formula  space group  functional  remark  result
Sc2Ba3TeO9  P63mc, hexagonal  DFT (r2SCAN)  signs depend on the cell's orientation  ions' part of the Pockels coefficient (r13) 0.95 pm/V; ions' part of the Pockels coefficient (r51) -0.88 pm/V; ions' part of the Pockels coefficient (r33) -0.21 pm/V
Heusler Co2TiAl  Fm-3m  DFT (r2SCAN)  -  mean phonon frequency (Co) 212 cm-1; mean phonon frequency (Ti) 265 cm-1; mean phonon frequency (Al) 323 cm-1